Computed values

diffusion of the pair of substitutional Cl and a vacancy on Si sites along the (114)[1-10] symmetric tilt grain boundary in C11b WSi2; RPBE (remark: not checked against measurements); migration barrier (along [1-10]): 2.00 eV; migration barrier (along [22-1]): 3.80 eV; migration barrier in the easiest direction minus the bulk's: 0.64 eV; migration barrier in the easiest direction minus the bulk's, plus the segregation energy: -2.07 eV
Ni2Al3 (P-3m1), vacancy-mediated lanthanum diffusion, on Al's site, paired with a vacancy of Al; PBEsol on r2SCAN geometries (remark: not checked against measurements; activation energies built on it missed their lab check); migration barrier (within the (001) plane): 2.74 eV; upper bound on the migration barrier (in all three dimensions): 3.46 eV; top of the highest hop in which the guest moves (above the lowest guest-vacancy pair): 2.74 eV
diffusion of the interstitial N along the coincidence interface of NiAl(110) with N-terminated wurtzite AlN(000-1), matched at 8:11 surface cells, rotated by 12.4°, AlN strained by 3.7% and -2.7%; RPBE (remark: the same calculation in r2SCAN missed its lab check; an idealized interface); migration barrier (along [001]): 1.78 eV; migration barrier (along [1-10]): 1.78 eV; migration barrier in the easiest direction minus the bulk's: 1.38 eV; migration barrier in the easiest direction minus the bulk's, plus the segregation energy: -0.66 eV
diffusion of the pair of substitutional Ge and a vacancy on Ni sites along the Σ3 (111)[1-10] symmetric tilt grain boundary in CsCl-type NiAl; r2SCAN (remark: not checked against measurements; a path might leave an antisite behind; a lower path may exist); migration barrier (along [1-10]): 2.40 eV; migration barrier (along [11-2]): 2.40 eV; migration barrier in the easiest direction minus the bulk's: -0.46 eV; migration barrier in the easiest direction minus the bulk's, plus the segregation energy: -1.81 eV
NbB2 (P6/mmm), vacancy-mediated nickel diffusion, on Nb's site, paired with a vacancy of Nb; optB86b-vdW on r2SCAN geometries (remark: not checked against measurements; activation energies built on it missed their lab check); migration barrier (within the (001) plane): 4.64 eV; upper bound on the migration barrier (in all three dimensions): 7.26 eV; top of the highest hop in which the guest moves (above the lowest guest-vacancy pair): 4.64 eV
MoC (P-6m2), Pd migration by the vacancy mechanism, on Mo's site, paired with a vacancy of Mo; PBEsol on r2SCAN geometries (remark: not checked against measurements; activation energies built on it missed their lab check); migration barrier (within the (001) plane): 3.38 eV; upper bound on the migration barrier (in all three dimensions): 3.67 eV; top of the highest hop in which the guest moves (above the lowest guest-vacancy pair): 3.08 eV
Ni2Si (Pnma), vacancy-mediated palladium diffusion, on Ni's site, paired with a vacancy of Ni, axes b < a < c; r2SCAN (remark: not checked against measurements; activation energies built on it missed their lab check); migration barrier (along [010]): 1.46 eV; upper bound on the migration barrier (within the (100) plane): 1.49 eV; upper bound on the migration barrier (in all three dimensions): 1.66 eV; top of the highest hop in which the guest moves (above the lowest guest-vacancy pair): 0.92 eV
IrSi (Pnma), vacancy-mediated gold diffusion, on Si's site, paired with a vacancy of Si, axes b < a < c; PBEsol on r2SCAN geometries (remark: not checked against measurements; activation energies built on it missed their lab check); migration barrier (along [010]): 1.03 eV; upper bound on the migration barrier (in all three dimensions): 2.25 eV; top of the highest hop in which the guest moves (above the lowest guest-vacancy pair): 0.30 eV
MoP (P-6m2), vacancy-mediated zinc diffusion, on Mo's site, paired with a vacancy of Mo; RPBE on r2SCAN geometries (remark: not checked against measurements; a structure wasn't relaxed in its final electronic state; a saddle isn't fully relaxed; activation energies built on it missed their lab check); migration barrier (within the (001) plane): 3.66 eV; upper bound on the migration barrier (in all three dimensions): 5.16 eV; top of the highest hop in which the guest moves (above the lowest guest-vacancy pair): 3.66 eV
NiSi2 (Fm-3m), interstitial rhenium diffusion; PBEsol on r2SCAN geometries (remark: not checked against measurements); migration barrier (in all three dimensions): 4.92 eV; solution energy at the highest saddle (against bulk Re): 5.71 eV
NbN (P-6m2), vacancy-mediated palladium diffusion, on N's site, paired with a vacancy of N; optB86b-vdW on r2SCAN geometries (remark: not checked against measurements; an upper bound; activation energies built on it missed their lab check); migration barrier (within the (001) plane): 3.02 eV; upper bound on the migration barrier (in all three dimensions): 4.29 eV; top of the highest hop in which the guest moves (above the lowest guest-vacancy pair): 1.05 eV
TaC (Fm-3m), interstitial cadmium diffusion; r2SCAN (remark: not checked against measurements); migration barrier (in all three dimensions): 2.90 eV; solution energy at the highest saddle (against bulk Cd): 15.05 eV; energy of the true interstitial above the lowest form, where it takes a host atom's site: 1.20 eV; migration barrier as a true interstitial, never resting on a host atom's site: 1.70 eV